compound & case & method & remark & E$_{B}$(W 4f7/2) (E$_{F}$ = 0, calibrated to one experimental line) [eV] & ΔE$_{B}$(W 4f7/2) relative to the substrate line [eV] & W 4f7/2 BE shift from the substrate line (initial-state part only) [eV] & W 4f7/2 XPS shift due to final-state effects, measured from the substrate's own peak [eV] \\
\hline
bare W(110) & surface W atom (bonded to H and 10 W, and to C of the adsorbate; level with the adsorbate-free surface's top heavy atom; one of 2 alike) beside intact adsorbed C2H4, coverage 0.88 per nm² & r2SCAN ΔSCF on r2SCAN+rVV10 geometries & its lab check passed, but had no case like this & 31.20 & -0.19 & -0.05 & -0.14 \\